a Hf<sub>2</sub>PdCu<sub>2</sub>(100) slab (P4/mbm) (t<sub>film</sub> = 13.6 Å) was studied in GGA-PBEsol, where its electron work function equals 3.81 eV. Within BEEF-vdW, a neutral S vacancy (4-fold site) in V4PdS8 (I-4m2) (26-atom cell) is found to have an electronic density of states near the Fermi level (within about 0.4 eV) of 0.664 states/eV per atom, a spin polarisation in the vicinity of the Fermi level of 13.95 %, a total spin moment per cell of 9.791 μ_B and a maximum spin magnetic moment on a single atom of 1.366 μ_B.